{"formula": "Ir2Si", "sg": "Fm-3m", "case": "(100) surface", "xc": "r2SCAN meta-GGA", "surface energy γ [J m-2]": 2.3}
{"formula": "hexagonal LuGa3 intermetallic", "sg": "P6_3/mmc", "case": "(0001) face", "xc": "r2SCAN meta-GGA", "workfunction [eV]": 4.3}
{"formula": "Cu2ZnSiSe3S", "sg": "Cm", "xc": "r²SCAN's bands fitted to HSE06's (with spin-orbit coupling)", "band gap used in the calculation (HSE06 with spin-orbit coupling) [eV]": 1.75}
{"formula": "tetragonal osmium boride OsB4", "sg": "I4_1/acd", "xc": "HSE06 hybrid DFT", "computed direct band gap [eV]": 2.89, "calculated density [g/cm³]": 9.89}
{"formula": "monoclinic Sb(BO3)(TeO3)", "sg": "P2_1", "xc": "r²SCAN+rVV10", "cell volume per atom [Å3/atom]": 13}
{"formula": "rock-salt ScAs", "sg": "Fm-3m", "xc": "r2SCAN meta-GGA", "net magnetization [μ_B/atom]": 0.0}
{"formula": "KGaSb4", "sg": "Pnma", "xc": "r²SCAN+rVV10", "B_0 [GPa]": 26}
{"formula": "cubic barium aluminum niobium oxide Ba2AlNbO6(211) slab", "sg": "Fm-3m", "xc": "r2SCAN meta-GGA", "surface energy γ [J m-2]": 1.2}
{"formula": "monoclinic sodium nickel titanium oxide Na2NiTiO4", "sg": "C2/c", "xc": "r²SCAN+U", "computed bandgap [eV]": 3.4}
{"formula": "triclinic cesium rubidium titanium oxide Cs2Rb2TiO4(101) slab", "sg": "P-1", "xc": "r2SCAN meta-GGA", "surface energy γ [J m-2]": 0.2}
{"formula": "tetragonal neodymium bismuth bromide NdBiBr(101) slab", "sg": "P4/nmm", "xc": "r²SCAN+rVV10", "workfunction [eV]": 3.7}
{"formula": "rhombohedral TlPb6BiNiSi6O21", "sg": "R32", "xc": "r2SCAN meta-GGA", "ΔH_f [eV/atom]": -2.1}
{"formula": "triclinic scandium zirconium oxide Sc4Zr3O12", "sg": "P-1", "xc": "r2SCAN meta-GGA", "modulus of rigidity [GPa]": 79, "elastic modulus [GPa]": 209}
{"formula": "NaFeAlH6", "sg": "P42/mmc", "case": "(112) surface, no spin", "xc": "r²SCAN+rVV10", "remark": "may be polar", "surface energy γ [J m-2]": 0.7}
{"formula": "tetragonal BiCuOSe", "sg": "P4/nmm", "case": "temperature: 600, bands: hse06, carriers: holes, doping: 19", "xc": "phonons at Γ and the response to a field (r²SCAN+rVV10)", "AMSET input static dielectric constant ε_0": 75.5, "effective energy of the polar optical phonons [meV]": 29}
{"formula": "monoclinic ordered Rb0.75K0.25BaTiNbO6", "sg": "Cm", "xc": "r2SCAN meta-GGA", "maximum electromechanical coupling coefficient k_t² [%]": 50.9, "maximum longitudinal piezoelectric strain coefficient [pC/N]": 225.8, "largest e_33 over all crystal orientations [C m⁻²]": 5.51, "maximum effective transverse piezoelectric coefficient e31,f [C m⁻²]": 11.14, "maximum piezoelectric voltage constant g_33 [mV m/N]": 141.0, "maximum energy harvesting figure of merit e31,f²/ε [GPa]": 110.1}
{"formula": "monoclinic Ti2NbO5N", "sg": "P2_1/c", "xc": "r2SCAN meta-GGA", "calculated density [g/cm³]": 5.19, "decomposition energy ΔE_d (compound minus competing phases) [meV/atom]": 48, "atomization energy per atom [eV/atom]": 6.70}
{"formula": "monoclinic titanium vanadium oxide Ti2V2O9", "sg": "C2/c", "xc": "r2SCAN meta-GGA", "ΔH_f [eV/atom]": -2.8}
{"formula": "tetragonal lanthanum bismuth oxide La5Bi2O6", "sg": "I4/mmm", "xc": "r2SCAN meta-GGA", "calculated density [g/cm³]": 6.75, "decomposition energy ΔE_d (compound minus competing phases) [meV/atom]": 67, "atomization energy per atom [eV/atom]": 6.21, "electronic DOS g(E_F) [per eV per atom]": 0.11}
{"formula": "tetragonal Ba3Sn2O5S2", "sg": "P4/mmm", "xc": "r²SCAN+rVV10", "B_0 [GPa]": 91}
{"formula": "Mn2Fe3Al3", "sg": "C2/m", "xc": "r2SCAN meta-GGA", "net magnetization [μ_B/atom]": 1.6}
{"formula": "HfZrVTe2", "sg": "I4mm", "xc": "r²SCAN+D4", "maximum on-site magnetic moment [Bohr magnetons]": 1.85, "spontaneous magnetization [T]": 0.00, "absolute spin polarisation at the Fermi level [%]": 0.00, "energy of the lowest non-ferromagnetic order relative to the ferromagnetic state [meV per magnetic atom]": -11.2}
{"formula": "rhombohedral Eu2BN2Br", "sg": "R-3m", "xc": "r2SCAN meta-GGA", "cell volume per atom [Å3/atom]": 21}
{"formula": "monoclinic AgAuAs2Te2", "sg": "P2_1/c", "case": "temperature: 600, bands: hse06, carriers: holes, doping: 19", "xc": "phonons at Γ and the response to a field (r²SCAN+rVV10)", "AMSET input static dielectric constant ε_0": 26.3, "effective energy of the polar optical phonons [meV]": 12}
{"formula": "rhombohedral magnesium nickel vanadium oxide MgNi10V2O16", "sg": "R-3m", "xc": "r²SCAN+U", "remark": "the magnetic order is undecided", "net magnetization [μ_B/atom]": 0.3}
{"formula": "trigonal CaIn2SbAs", "sg": "P-3m1", "xc": "HSE06+D3", "computed direct band gap [eV]": 0.35, "calculated density [g/cm³]": 5.54, "decomposition energy ΔE_d (compound minus competing phases) [meV/atom]": 23}
{"formula": "orthorhombic molybdenum silicide MoSi2", "sg": "Cccm", "xc": "HSE06 hybrid DFT", "computed bandgap [eV]": 0.1}
{"formula": "monoclinic lithium copper silver antimonide Li4CuAgSb2", "sg": "P2/m", "xc": "r²SCAN+rVV10", "ΔH_f [eV/atom]": -0.5}
{"formula": "monoclinic AgAuSb2Te2(110) slab", "sg": "Cc", "xc": "r²SCAN+rVV10", "surface energy γ [J m-2]": 0.4}
{"formula": "rhombohedral cobalt rhodium oxide Co3RhO6", "sg": "R3", "xc": "r2SCAN meta-GGA", "calculated density [g/cm³]": 6.96, "decomposition energy ΔE_d (compound minus competing phases) [meV/atom]": 49, "atomization energy per atom [eV/atom]": 4.83}
{"formula": "tetragonal ordered CdSn0.5Si0.5As2", "sg": "I-4", "xc": "Boltzmann equation in r²SCAN+rVV10", "relative coherence contribution to the lattice thermal conductivity at room temperature (BTE, r2SCAN) [%]": 1.23, "κ_ph anisotropy ratio (max/min, 300 K, r2SCAN-BTE)": 1.09, "lattice thermal conductivity along the least conductive direction at room temperature (BTE, r2SCAN) [W/mK]": 5.70, "mean ratio of phonon line width to phonon frequency at room temperature (DFT-BTE, r2SCAN) [%]": 1.27, "isotropically averaged lattice contribution to the thermal conductivity at room temperature (vdW-corrected r2SCAN) [W/mK]": 6}
{"formula": "Sb2S5", "sg": "Ama2", "xc": "r²SCAN+rVV10", "calculated density [g/cm³]": 3.60, "decomposition energy ΔE_d (compound minus competing phases) [meV/atom]": 60, "atomization energy per atom [eV/atom]": 3.16, "experiment": "Sb2S5 (amorphous): density 4.12 g/cm³"}